{"formula": "TiSi2C3(11-20) slab", "sg": "P3m1", "case": "4.7 Å thick film", "xc": "DFT (LDA)", "work function [eV]": 4.6}